Computed values

Q: What does DFT (r2SCAN) give for Co2 Ni2 S7 Se1 [Pm]?
A: The crystal density is 4.83 g/cc, the energy above the convex hull of competing phases is 35 meV/atom, the cohesive energy is 3.90 eV per atom and the electronic density of states at the Fermi level N(EF) is 0.23 per eV per atom.

Task: estimate the r²SCAN+rVV10 result for V2Au3P3 [P-6m2].
Answer: crystal density 10.52 g/cc, energy above the convex hull of competing phases 156 meV/atom, cohesive energy 4.33 eV per atom and electronic density of states at the Fermi level N(EF) 0.34 per eV per atom

Task: estimate the DFT (r2SCAN) result for Co1 Fe1 O5 V1 [Pnma].
Answer: crystal density 4.07 g/cc, energy above the convex hull of competing phases 35 meV/atom and cohesive energy 5.46 eV per atom

Task: estimate the DFT (r2SCAN) result for Ag1 Cs1 I2 [Cmc21].
Answer: crystal density 4.86 g/cc, energy above the convex hull of competing phases 16 meV/atom and cohesive energy 2.57 eV per atom

Q: What does r²SCAN+rVV10 give for Mo1 Nb1 S5 Zr1 [Cmc21]?
A: The crystal density is 4.75 g/cc, the energy above the convex hull of competing phases is 57 meV/atom and the cohesive energy is 5.60 eV per atom.

Q: What does DFT (r2SCAN) give for Ga2ZrO3 [P21/c]?
A: The crystal density is 5.72 g/cc, the energy above the convex hull of competing phases is 49 meV/atom, the cohesive energy is 5.73 eV per atom and the electronic density of states at the Fermi level N(EF) is 0.05 per eV per atom.

Task: estimate the r²SCAN+rVV10 result for Cu1 O7 Ta1 W1 [C2/m].
Answer: crystal density 6.30 g/cc, energy above the convex hull of competing phases 184 meV/atom, cohesive energy 6.10 eV per atom and electronic density of states at the Fermi level N(EF) 0.09 per eV per atom

Q: What does r²SCAN+rVV10 give for Mo5 Ni1 P2 [I4/mcm]?
A: The crystal density is 9.12 g/cc, the energy above the convex hull of competing phases is 90 meV/atom, the cohesive energy is 5.57 eV per atom and the electronic density of states at the Fermi level N(EF) is 0.58 per eV per atom.

Q: What does r²SCAN+U give for O5 Sr1 V2 [C2/c]?
A: The crystal density is 3.96 g/cc and the energy above the convex hull of competing phases is 161 meV/atom.

Task: estimate the r²SCAN+rVV10 result for Ni3 Te5 Ti1 [P21/m].
Answer: crystal density 6.82 g/cc, energy above the convex hull of competing phases 44 meV/atom, cohesive energy 3.96 eV per atom and electronic density of states at the Fermi level N(EF) 0.55 per eV per atom

Task: estimate the r²SCAN+rVV10 result for Co2 Cu1 Se3 [C2/m].
Answer: crystal density 7.23 g/cc, energy above the convex hull of competing phases 79 meV/atom, cohesive energy 3.95 eV per atom and electronic density of states at the Fermi level N(EF) 0.33 per eV per atom

Q: What does DFT (r2SCAN) give for Pt1 Si4 Zr4 [C2/m]?
A: The crystal density is 7.19 g/cc, the energy above the convex hull of competing phases is 10 meV/atom, the cohesive energy is 6.29 eV per atom and the electronic density of states at the Fermi level N(EF) is 0.53 per eV per atom.